Simulation summary

AuCrS4 (space group P2/m) was studied in r2SCAN, where its average Bader volume per Au atom equals 20.9 Å³, its average Bader volume per Cr atom equals 9.8 Å³ and its average Bader volume per S atom equals 21.6 Å³. Within r2SCAN+rVV10, MnCrTe4 (manganese chromium telluride) (space group No. 10) is found to have an average Bader volume per Mn atom of 12.3 Å³, an average Bader volume per Cr atom of 12.0 Å³ and an average Bader volume per Te atom of 33.4 Å³. Within r2SCAN, Zr3C2As (space group P63/mmc) is found to have an average Bader volume per Zr atom of 12.5 Å³, an average Bader volume per C atom of 15.4 Å³ and an average Bader volume per As atom of 23.6 Å³. Within r2SCAN, CaGaIrO6 (calcium gallium iridium oxide) (space group No. 163) is found to have an average Bader volume per Ca atom of 12.3 Å³, an average Bader volume per Ga atom of 7.0 Å³, an average Bader volume per Ir atom of 10.2 Å³ and an average Bader volume per O atom of 13.9 Å³. intermetallic VW2Mo (space group No. 216) was studied in r2SCAN, where its average Bader volume per V atom equals 10.2 Å³, its average Bader volume per W atom equals 17.3 Å³ and its average Bader volume per Mo atom equals 15.8 Å³. CuSn3As4 (copper tin arsenide) (space group No. 31) was studied in r2SCAN+rVV10, where its average Bader volume per Cu atom equals 16.2 Å³, its average Bader volume per Sn atom equals 25.8 Å³ and its average Bader volume per As atom equals 29.1 Å³. YScS (yttrium scandium sulfide) (space group No. 59) was studied in r2SCAN, where its average Bader volume per Y atom equals 27.1 Å³, its average Bader volume per Sc atom equals 17.0 Å³ and its average Bader volume per S atom equals 26.2 Å³. Within r2SCAN, Ag2Nb3TeSe6 (space group No. 38) is found to have an average Bader volume per Ag atom of 23.4 Å³, an average Bader volume per Nb atom of 14.2 Å³, an average Bader volume per Te atom of 33.5 Å³ and an average Bader volume per Se atom of 24.3 Å³. Within r2SCAN+U, CoPdRh2O6 (cobalt palladium rhodium oxide) (space group No. 65) is found to have an average Bader volume per Co atom of 10.0 Å³, an average Bader volume per Pd atom of 14.7 Å³, an average Bader volume per Rh atom of 11.3 Å³ and an average Bader volume per O atom of 10.3 Å³. Within r2SCAN+rVV10, C7H12AgNO3S (space group C2) is found to have an average Bader volume per Ag atom of 21.5 Å³, an average Bader volume per C atom of 7.8 Å³, an average Bader volume per O atom of 17.2 Å³, an average Bader volume per N atom of 13.4 Å³, an average Bader volume per H atom of 6.2 Å³ and an average Bader volume per S atom of 19.7 Å³. Within r2SCAN, Pd2Sn8Sb (palladium tin antimonide) (space group No. 1) is found to have an average Bader volume per Pd atom of 20.8 Å³, an average Bader volume per Sn atom of 26.6 Å³ and an average Bader volume per Sb atom of 32.8 Å³. LiTeF5 (space group Cc) was studied in r2SCAN, where its average Bader volume per Li atom equals 3.1 Å³, its average Bader volume per Te atom equals 16.8 Å³ and its average Bader volume per F atom equals 16.7 Å³.